gaseous La(iPr-fmd)2, name: bis(N,N'-diisopropylformamidinato)lanthanum by ωB97M-V//ωB97X-D3(BJ) => contribution of lanthanum 5d atomic orbitals to the molecular orbital that loses an electron on vertical ionization 45 %, contribution of lanthanum 6s atomic orbitals to the molecular orbital that loses an electron on vertical ionization 42 %, vacated-MO fraction outside the free atoms' occupied AO shells (vertical ionization) 10 %, RMS radius of the orbital vacated by vertical ionization 2.2 angstrom